Calculated properties

With r2SCAN + spin-orbit coupling, we obtain for holes in Bi4Se3S3 in Pmc21 (remark: The undoped crystal's own electrons and holes change the coefficient by 10 μV/K or more up to 10¹⁹ per cm³ at 900 K, and the second set's often at heavier doping and lower temperature too. Those values hang on the gap, and on giving electrons and holes the same relaxation time. r2SCAN usually makes a gap too narrow. HSE06 gives these bands a gap of 1.11 eV) a Seebeck coefficient S at T = 900 K and doping concentration 1e+18 cm⁻³ of 104 uV/K.
Calculations on p-type carriers in Cu$_{2}$Te$_{2}$Se$_{5}$ in C2/m with r2SCAN + spin-orbit coupling (remark: The undoped crystal's own electrons and holes change the coefficient by 10 μV/K or more up to 10²¹ per cm³ at 300 K, up to 10²¹ at 600 K and up to 10²¹ at 900 K, and the second set's often at heavier doping and lower temperature too. Those values hang on the overlap, and on giving electrons and holes the same relaxation time. r2SCAN can close a real gap) yield a Seebeck coefficient S at T = 900 K and doping concentration 1e+19 cm⁻³ of 11 uV/K.
Calculations on holes in Rb2LaNb2O7Cl in P4/mmm with HSE06 + spin-orbit coupling yield a Seebeck coefficient S at T = 900 K and doping concentration 1e+18 cm⁻³ of 803 uV/K, a Seebeck coefficient S at T = 900 K and doping concentration 1e+19 cm⁻³ of 604 uV/K, a Seebeck coefficient S at T = 900 K and doping concentration 1e+20 cm⁻³ of 406 uV/K and a Seebeck coefficient S at T = 900 K and doping concentration 1e+21 cm⁻³ of 207 uV/K.
With HSE06 + spin-orbit coupling, we obtain for negative charge carriers (e⁻) in VFe$_{4}$AlSi$_{2}$ in R$\bar{3}$m a Seebeck coefficient S at T = 900 K and doping concentration 1e+18 cm⁻³ of -745 uV/K, a Seebeck coefficient S at T = 900 K and doping concentration 1e+19 cm⁻³ of -696 uV/K, a Seebeck coefficient S at T = 900 K and doping concentration 1e+20 cm⁻³ of -499 uV/K and a Seebeck coefficient S at T = 900 K and doping concentration 1e+21 cm⁻³ of -305 uV/K.
Calculations on p-type carriers in K$_{4}$P$_{3}$ in Cmcm with r2SCAN + spin-orbit coupling (remark: The undoped crystal's own electrons and holes change the coefficient by 10 μV/K or more up to 10²¹ per cm³ at 300 K, up to 10²¹ at 600 K and up to 10²¹ at 900 K, and the second set's often at heavier doping and lower temperature too. Those values, of which some even have their sign reversed, hang on the overlap, and on giving electrons and holes the same relaxation time. r2SCAN can close a real gap. HSE06 gives these bands no gap) yield a Seebeck coefficient S at T = 900 K and doping concentration 1e+20 cm⁻³ of 3 uV/K and a Seebeck coefficient S at T = 900 K and doping concentration 1e+21 cm⁻³ of -6 uV/K.
With HSE06 + spin-orbit coupling, we obtain for p-type carriers in BeS in P6$_{3}$mc a Seebeck coefficient S at T = 900 K and doping concentration 1e+18 cm⁻³ of 725 uV/K, a Seebeck coefficient S at T = 900 K and doping concentration 1e+19 cm⁻³ of 527 uV/K, a Seebeck coefficient S at T = 900 K and doping concentration 1e+20 cm⁻³ of 333 uV/K and a Seebeck coefficient S at T = 900 K and doping concentration 1e+21 cm⁻³ of 154 uV/K.
Calculations on negative charge carriers (e⁻) in LiBa$_{2}$Si$_{3}$ in Fddd with HSE06 + spin-orbit coupling yield a Seebeck coefficient S at T = 900 K and doping concentration 1e+18 cm⁻³ of -58 uV/K.
Calculations on p-type carriers in HfSiTe in P4/nmm with r2SCAN + spin-orbit coupling (remark: The undoped crystal's own electrons and holes change the coefficient by 10 μV/K or more up to 10²¹ per cm³ at 300 K, up to 10²¹ at 600 K and up to 10²¹ at 900 K, and the second set's often at heavier doping and lower temperature too. Those values, of which some even have their sign reversed, hang on the overlap, and on giving electrons and holes the same relaxation time. r2SCAN can close a real gap. HSE06 gives these bands no gap) yield a Seebeck coefficient S at T = 900 K and doping concentration 1e+21 cm⁻³ of -1 uV/K.
Calculations on negative charge carriers (e⁻) in rhombohedral Bi$_{2}$Te$_{3}$ with r2SCAN + spin-orbit coupling (remark: The undoped crystal's own electrons and holes change the coefficient by 10 μV/K or more up to 10¹⁹ per cm³ at 300 K, up to 10¹⁹ at 600 K and up to 10²⁰ at 900 K, and the second set's often at heavier doping and lower temperature too. Those values, of which some even have their sign reversed, hang on the gap, and on giving electrons and holes the same relaxation time. r2SCAN usually makes a gap too narrow. HSE06 gives these bands a gap of 0.09 eV) yield a Seebeck coefficient S at T = 900 K and doping concentration 1e+18 cm⁻³ of 11 uV/K and a Seebeck coefficient S at T = 900 K and doping concentration 1e+19 cm⁻³ of -6 uV/K.
Calculations on p-type carriers in As$_{2}$Se$_{2}$S in R3m with r2SCAN + spin-orbit coupling (remark: The undoped crystal's own electrons and holes change the coefficient by 10 μV/K or more up to 10¹⁸ per cm³ at 600 K and up to 10¹⁹ at 900 K, and the second set's often at heavier doping and lower temperature too. Those values hang on the gap, and on giving electrons and holes the same relaxation time. r2SCAN usually makes a gap too narrow. HSE06 gives these bands a gap of 0.97 eV) yield a Seebeck coefficient S at T = 900 K and doping concentration 1e+18 cm⁻³ of 8 uV/K.
Calculations on negative charge carriers (e⁻) in Ba$_{3}$Sc$_{2}$O$_{5}$F$_{2}$ in I4/mmm with HSE06 + spin-orbit coupling yield a Seebeck coefficient S at T = 900 K and doping concentration 1e+18 cm⁻³ of -673 uV/K, a Seebeck coefficient S at T = 900 K and doping concentration 1e+19 cm⁻³ of -476 uV/K, a Seebeck coefficient S at T = 900 K and doping concentration 1e+20 cm⁻³ of -288 uV/K and a Seebeck coefficient S at T = 900 K and doping concentration 1e+21 cm⁻³ of -146 uV/K.
With HSE06 + spin-orbit coupling, we obtain for negative charge carriers (e⁻) in hexagonal Ga$_{2}$S$_{3}$ a Seebeck coefficient S at T = 900 K and doping concentration 1e+18 cm⁻³ of -493 uV/K, a Seebeck coefficient S at T = 900 K and doping concentration 1e+19 cm⁻³ of -300 uV/K, a Seebeck coefficient S at T = 900 K and doping concentration 1e+20 cm⁻³ of -146 uV/K and a Seebeck coefficient S at T = 900 K and doping concentration 1e+21 cm⁻³ of -90 uV/K.
Calculations on p-type carriers in TaNiB$_{2}$ in Pnma with r2SCAN + spin-orbit coupling (remark: The undoped crystal's own electrons and holes change the coefficient by 10 μV/K or more up to 10²¹ per cm³ at 300 K, up to 10²¹ at 600 K and up to 10²¹ at 900 K, and the second set's often at heavier doping and lower temperature too. Those values hang on the overlap, and on giving electrons and holes the same relaxation time. r2SCAN can close a real gap. HSE06 gives these bands no gap) yield a Seebeck coefficient S at T = 900 K and doping concentration 1e+18 cm⁻³ of 2 uV/K, a Seebeck coefficient S at T = 900 K and doping concentration 1e+19 cm⁻³ of 2 uV/K, a Seebeck coefficient S at T = 900 K and doping concentration 1e+20 cm⁻³ of 2 uV/K and a Seebeck coefficient S at T = 900 K and doping concentration 1e+21 cm⁻³ of 5 uV/K.
Calculations on p-type carriers in Bi$_{3}$InSe$_{6}$ in R3m with r2SCAN + spin-orbit coupling (remark: The undoped crystal's own electrons and holes change the coefficient by 10 μV/K or more up to 10¹⁸ per cm³ at 300 K, up to 10¹⁹ at 600 K and up to 10²⁰ at 900 K, and the second set's often at heavier doping and lower temperature too. Those values, of which some even have their sign reversed, hang on the gap, and on giving electrons and holes the same relaxation time. r2SCAN usually makes a gap too narrow. HSE06 gives these bands a gap of 0.29 eV) yield a Seebeck coefficient S at T = 900 K and doping concentration 1e+19 cm⁻³ of 19 uV/K.
With r2SCAN + spin-orbit coupling, we obtain for electrons in SiC in P63mc a Seebeck coefficient S at T = 900 K and doping concentration 1e+18 cm⁻³ of -642 uV/K, a Seebeck coefficient S at T = 900 K and doping concentration 1e+19 cm⁻³ of -444 uV/K, a Seebeck coefficient S at T = 900 K and doping concentration 1e+20 cm⁻³ of -252 uV/K and a Seebeck coefficient S at T = 900 K and doping concentration 1e+21 cm⁻³ of -90 uV/K.
With r2SCAN + spin-orbit coupling, we obtain for electrons in ZrTiO4 in P1 (remark: The electrons are so heavy that they may hop rather than move in bands, which the calculation assumes) a Seebeck coefficient S at T = 900 K and doping concentration 1e+18 cm⁻³ of -810 uV/K and a Seebeck coefficient S at T = 900 K and doping concentration 1e+20 cm⁻³ of -413 uV/K.